crystal, symmetry, case, functional, result
Mg3Sc4Hf, "P4/mmm, tetragonal", "neutral V_Sc (next to 4 Hf, 4 Mg and 4 Sc), 32-atom host supercell", r2SCAN-L, electronic density of states near the Fermi level (within about 0.4 eV) 1.117 states/eV per atom
CrNiGe, "Cmcm, orthorhombic", "neutral Ge_Cr, 24-atom host supercell", PBEsol, electronic density of states near the Fermi level (within about 0.4 eV) 0.637 states/eV per atom; spin polarization near E_F -5.02 %; cell spin magnetic moment 1.631 μB; largest on-site spin moment 2.236 μB
ScFe6Sn6, "P6/mmm, hexagonal", "Bi_Sn (site 3 of 3), 1 out of 18", PBEsol, electronic density of states near the Fermi level (within about 0.4 eV) 0.853 states/eV per atom; spin polarization near E_F -32.96 %; cell spin magnetic moment 35.26 μB; largest on-site spin moment 2.148 μB
Zr8N7, "C2/m, monoclinic", -, HSE06, electronic density of states near the Fermi level (within about 0.4 eV) 0.261 states/eV per atom